[DFT-PBEsol] hexagonal Ca3STe2 in P6_3/mmc, No. 194: heat of formation = -1.8 eV per atom
[DFT-PBEsol] monoclinic Ag5Al intermetallic in Cm, No. 8, point defect Sn_Al, 1 in 6: N(E) within ~0.4 eV of EF = 0.260 states/eV per atom